Calculated properties

amorphous InGaZnO4, O atom (bonded to 2 Ga and 2 Zn; to 2 Ga and 1 Zn without the defect; 3.66 Å from the defect) at an O vacancy (charge +2; the missing O was bonded to 1 Ga and 2 Zn; nearest metals Zn at 1.9 Å, Ga at 2.1 Å, Zn at 2.6 Å, Zn at 2.8 Å and Zn at 3.3 Å) / HSE06 on r2SCAN geometries (remark: such values missed their lab check; a learned potential made the glass) / ¹⁷O quadrupolar coupling constant C_Q 2.60 MHz